With MACE-MPA-0 (machine-learned potential), we obtain for B3AlNAsP2 (Pm, monoclinic) a shear sound speed (polycrystalline) of 4.384 km s⁻¹ and a Debye characteristic temperature from elastic data of 629.0 K.

Calculations on Ir4CuAuZn6 (C2/m, monoclinic) with PET-OMAD-S (machine-learned potential) yield a shear sound speed (polycrystalline) of 2.167 km s⁻¹ and a Debye characteristic temperature from elastic data of 304.2 K.

Calculations on VW7Mo4Pd4 (I4mm, tetragonal) with PET-MAD-S 1.6 (machine-learned potential) yield a shear sound speed (polycrystalline) of 2.337 km s⁻¹ and a Debye characteristic temperature from elastic data of 313.6 K.

Calculations on Eu4NiPtCu2Al8 (Cm, monoclinic) with SevenNet-l3i5 (machine-learned potential) yield a shear sound speed (polycrystalline) of 2.002 km s⁻¹ and a Debye characteristic temperature from elastic data of 244.7 K.

Calculations on HfZrMoGe2 (Cmmm) with PET-OMat-S (machine-learned potential) yield a shear sound speed (polycrystalline) of 3.126 km s⁻¹ and a Debye characteristic temperature from elastic data of 395.4 K.

With GGA-PBEsol, we obtain for Co2AuAgSn4 (C2/m, monoclinic) a shear sound speed (polycrystalline) of 2.119 km s⁻¹ and a Debye characteristic temperature from elastic data of 264.9 K.

With MACE-MPA-0 (machine-learned potential), we obtain for Sc4Mn4Pb3Si (I4mm, tetragonal) a shear sound speed (polycrystalline) of 1.870 km s⁻¹ and a Debye characteristic temperature from elastic data of 230.9 K.

Calculations on URe3O12 (Im-3m, cubic) with GGA-PBEsol yield a shear sound speed (polycrystalline) of 3.618 km s⁻¹ and a Debye characteristic temperature from elastic data of 496.3 K.

Calculations on Y4BSe2S (Cmmm, orthorhombic) with GGA-PBEsol yield a shear sound speed (polycrystalline) of 3.208 km s⁻¹ and a Debye characteristic temperature from elastic data of 380.4 K.

With rigid-ion Morse (force field), we obtain for SrCa3Ge2O8 (Amm2, orthorhombic) a shear sound speed (polycrystalline) of 3.966 km s⁻¹ and a Debye characteristic temperature from elastic data of 574.0 K.

Calculations on ZnHg3S2Se2 (C2, monoclinic) with MACE-MPA-0 (machine-learned potential) yield a shear sound speed (polycrystalline) of 1.522 km s⁻¹ and a Debye characteristic temperature from elastic data of 169.8 K.

With GGA-PBEsol, we obtain for Ti4CrN5 (I4/mmm, tetragonal) (remark: not the ground state) a shear sound speed (polycrystalline) of 5.727 km s⁻¹ and a Debye characteristic temperature from elastic data of 904.3 K.